Simulation summary

PBEsol gives Ta₇Nb (No. 139) an average DOS within approximately ±0.4 eV of the Fermi level of 1.331 states/eV per atom, a G_VRH of 62.78 GPa, a Young's modulus (Voigt–Reuss–Hill average) of 170.8 GPa, an elastic tensor component C11 of 292.9 GPa, an elastic tensor component C12 of 157.2 GPa and an elastic tensor component C13 of 163.4 GPa.
When bulk TaRh (phase not stated) is measured, the band gap is 0 eV (a metal, no gap). HSE06 predicts that a TaRh(100) slab (No. 51) (6.8 Å thick layer) has a theoretical E_gap of 0.00 eV.
optPBE-vdW predicts that a neutral missing uranium atom (VU) (site 1 of 2) in SrCaU₂O₈ (No. 10) (supercell size: 24 atoms) has a total magnetization of the cell of 2 μ_B and a largest local spin magnetic moment μ_spin of 0.702 μ_B.
PBEsol predicts that Ti substituting for Zr in Sc2ZrN3 (P-3m1) (1 in 4) has an energy of substitution of 0.35 eV.
PBEsol+D3 gives a neutral Te vacancy (site 1 of 3) in Cd5ZnSe3Te3 (P3m1) (36-atom cell, from the pure elements) (remark: doubtful: it includes the strain energy of another functional's geometry) a formation enthalpy of 2.64 eV.
r2SCAN gives palladium on the iridium site (PdIr) in ZrIr₂Zn (No. 225) (substituted fraction x = 1/16) an average DOS within approximately ±0.4 eV of the Fermi level of 0.279 states/eV per atom.
HSE06 predicts that bismuth on the antimony site (BiSb) (6-fold site) in LaSb₅O₁₂ (No. 166) (substituted fraction x = 1/10) (remark: doubtful: it includes the strain energy of another functional's geometry) has an energy of substitution of 2.86 eV.
r2SCAN gives CsGaBiH (No. 156) a ΔEf of -0.36 eV/atom.
PBEsol predicts that Zr₂TiGe₂ (No. 127) (remark: without LO-TO splitting) has a highest Γ-point phonon frequency of 271 1/cm.
r2SCAN gives rhodium on the germanium site (RhGe) in thortveitite-type In₂Ge₂O₇ (No. 12) (substituted fraction x = 1/8) a lattice parameter a of 6.602 Å, a b lattice parameter of 8.859 Å, a unit-cell parameter c of 5.003 Å and a lattice volume change on a per-atom basis of 0.604 %.
LDA gives a CuSnBiTe₃(010) slab (No. 11) (8.5 Å thick layer) an electron affinity of 4.12 eV.
r2SCAN predicts that P substituting for S in Ag2HgGeSTe3 (Cm) (1 in 4) has an energy of substitution of 1.14 eV.